Simulation summary

Cd1 Fe2 O4 in I4_1/amd, #141 / r2SCAN / largest spin moment on one atom 4.031 μB